First-principles data

| crystal | symmetry | system | lab value | method | result |
|---|---|---|---|---|---|
| Ti2CN | R-3m | +1% biaxial strain in the (0001) plane | - | GGA-PBE | volume 10 Å³/atom |
| ScNbNi2 | Pm | +2.4% uniaxial strain along [100] | - | r2SCAN+rVV10 | density of states within about 0.2 eV of the Fermi level 0.670 states/eV per atom; mean Fermi velocity 2.203 10⁵ m/s |
| Si3Ge2C3 | Cmm2 | - | - | PET-MAD-S 1.6 (machine-learned potential) | volume 13 Å³/atom |
| NbWS4 | Cm | +2.4% biaxial strain in the (100) plane | - | GGA-PBEsol | density of states within about 0.2 eV of the Fermi level 0.432 states/eV per atom |
| SrRuO3 | Imma | at 5 GPa | - | PET-OMat-S (machine-learned potential) | enthalpy relative to the Cmcm structure -31.53 meV/atom |
| K2TaNbO6 | Pm | - | - | HSE06@PBE | calculated smallest direct gap 4.045 eV |
| wurtzite InAs | P63mc | +1.5% biaxial strain in the (0001) plane | unstrained InAs (F-43m): density = 5.672 g/cm³ (single crystal, 293 K); unstrained InAs (wurtzite, P63mc): a = 4.274 Å | GGA-PBE | lattice constant a 4.422 Å; lattice constant c 7.102 Å; density 5.240 g/cm³; mean distance to the nearest neighbour 2.685 Å; shortest distance from In to its first shell of neighbours 2.685 Å; longest distance from In to its first shell of neighbours 2.696 Å |
| Bi2SbGaTe6 | Cm | +1% biaxial strain in the (100) plane | - | rev-vdW-DF2 | volume 33 Å³/atom |
| VSnPtSe6 | P3m1 | - | - | rev-vdW-DF2 | formation energy -0.4 eV/atom |
| Ge3Si3N8 | C2 | -2% biaxial strain in the (010) plane | - | PET-OMat-S (machine-learned potential) | volume 10 Å³/atom |
| Hf2ZrMoN4 | P3m1 | at 2.5 GPa | - | GGA-PBEsol | volume 11 Å³/atom |
| WMoTe4 | P-3m1 | +2% uniaxial strain along [0001] | - | rev-vdW-DF2 | volume 26 Å³/atom |